DFT results

PBEsol run on TiRu4Al3 [I4/mmm] (remark: without LO-TO splitting) finished: highest zone-center phonon frequency = 356 cm-1
PET-OMat-S (machine-learned potential) run on Co4Al3Si [P4/mmm] finished: elastic constant C44 = 127.8 GPa, Poisson's ratio (Hill average) = 0.299, longitudinal speed of sound in a polycrystal = 6.855 km/s, transverse speed of sound in a polycrystal = 3.669 km/s, elastic Debye temperature = 542.4 K
HISS run on Mg4Pt3AuGa2 [C2] finished: density of states within about 0.4 eV of the Fermi level = 0.253 states/eV per atom
r²SCAN run on TaZrN [P4/nmm] finished: bulk modulus = 204 GPa